Simulation summary

LiSrBO₃(101̄) surface (No. 14), LiO termination above O, from the bulk band edges
functional: r2SCAN meta-GGA
ionization potential: 5.19 eV

SnP₄O₁₂(010) surface (No. 60), SnP₂O₄ termination above 2 O, from the bulk band edges
functional: HSE06 hybrid DFT
ionization potential: 9.62 eV